First-principles data

- rhombohedral Zr2VCr intermetallic (No. 166): DFT (PBEsol) volume per atom 17 Å3/atom